Simulation summary

r2SCAN predicts that Sn₄Ti₇ [R-3m] has a formation energy of -0.4 eV/atom.
r2SCAN+rVV10 predicts that weberite Ca₂Sb₂O₇ has a formation energy of -2.4 eV/atom.
r2SCAN gives Co₂NbB₄ [Immm] a formation energy of -0.5 eV/atom.
r2SCAN+rVV10 gives Cd₂HgTe₂Se [Cmc2₁] a formation energy of -0.4 eV/atom.
rev-vdW-DF2 predicts that GaTe [R-3m] has a formation energy of -0.3 eV/atom. Experiment gives GaTe (C2/m) a formation enthalpy of -78.8 kJ/mol (298 K, calorimetry).
HSEsol gives In₂GeS [I-42d] a formation energy of -0.3 eV/atom.
r2SCAN+rVV10 predicts that chalcopyrite CuAlS2 [I-42d] has a formation energy of -1.0 eV/atom.
r2SCAN predicts that Sn₃La₅Ca [P6₃/mcm] has a formation energy of -0.7 eV/atom.
r2SCAN gives PbSrO₂ [C2/c] a formation energy of -2.1 eV/atom.
r2SCAN gives BeTi₃P₂ [Pnma] a formation energy of -1.1 eV/atom.
r2SCAN+rVV10 gives NiTe [R-3m] a formation energy of -0.2 eV/atom. As measured, NiTe (NiAs type, P63/mmc) has a formation enthalpy of -8.52 kcal/mol (298 K).
r2SCAN gives Fe₈Cu₁₆SbSi₇Se₃₂ [C2] a formation energy of -0.4 eV/atom.